First-principles data

PBE+D3 predicts that Sb<sub>2</sub>Se<sub>2</sub>Te (R-3m) ((0001) plane strained biaxially by +3%) (remark: without LO-TO splitting) has a highest optical phonon frequency at Γ of 179 cm⁻¹. DFT (PBE) predicts that Ni<sub>2</sub>CoRuSi<sub>8</sub> (R3m) (P = 6 GPa) has a volume per atom of 13.2 Å3/atom. LDA+SOC gives GaMg<sub>6</sub>Sb (P-6m2) (in the In<sub>6</sub>GaSb lattice) an electronic density of states near the Fermi level (within about 0.2 eV) of 0.467 states/eV per atom. BLYP gives ZnMnAs (P4/nmm) a magnetic moment per atom of 0.00 μB per atom. DFT (PBEsol) gives Sn<sub>2</sub>CuAu (Imm2) an electronic density of states near the Fermi level (within about 0.4 eV) of 0.348 states/eV per atom. DFT (PBE) predicts that Cs2AgCrCl6 (P-3m1) (-1% uniaxial strain along [11-20]) has an avg. transverse strain ε<sub>T</sub> of 0.193 %. DFT (PBEsol) gives PdNi6Cu2Sn3 (P-3m1) (-3% biaxial strain in the (0001) plane) a (0001) out-of-plane strain of 2.618 %. DFT (PBE) gives YSc3Al2N6 (Cm) (-1.5% uniaxial strain along [001]) a directionally averaged hole effective mass (harmonic mean) of 0.464 m_e, an energy difference ΔE with respect to the unstrained lattice of 1.727 meV per atom and a uniaxial stress σ (positive in tension) of -3.084 GPa. DFT (PBE) predicts that Ti<sub>3</sub>ZrO<sub>8</sub> (C2/m) (P = 3 GPa) has a computed VBM–CBM gap of 2.05 eV. PBE+U gives NiNaGe<sub>2</sub>O<sub>6</sub> (C2/c) a magnetic moment per atom of 0.10 μB per atom. DFT-LDA predicts that ReTiS<sub>4</sub> (P-6m2) (remark: doubtful: it includes the strain energy of another functional's geometry) has a formation energy of -0.91 eV per atom. rSCAN gives SnGeSb<sub>4</sub>Te<sub>8</sub> (P2/m) (remark: doubtful: it includes the strain energy of another functional's geometry) a formation energy of 0.00 eV per atom. PBE+D3(BJ) predicts that hexagonal WMoP₂Cl₂ (No. 187) has a mass density of 6.709 g/cm³, an average nearest-neighbor distance of 2.494 Å, a lattice parameter a of 3.031 Å, a c-axis lattice parameter of 12.84 Å and a mean Cl-site bond distance (CN = 3) of 2.507 Å. PET-MAD-S 1.6 (machine-learned potential) predicts that GaBiN<sub>2</sub> (R-3m) has a stiffness matrix element C44 of 69.25 GPa, a ν<sub>H</sub> of 0.373, a polycrystalline longitudinal elastic wave velocity v<sub>l</sub> of 4.988 km/s, a v<sub>t</sub> (polycrystal) of 2.244 km/s and a Debye temperature derived from elastic moduli of 322.2 K. DFT (PBEsol) predicts that β-Y<sub>2</sub>Si<sub>2</sub>O<sub>7</sub> (C2/m) (+3% (001) biaxial strain, out-of-plane dimension fixed) has a m<sub>e</sub>* of 0.52 m_e. DFT (PBE) predicts that Ga<sub>3</sub>CaSr<sub>2</sub>Ge<sub>3</sub>H<sub>3</sub> (R3) has a volume per atom of 19.4 Å3/atom.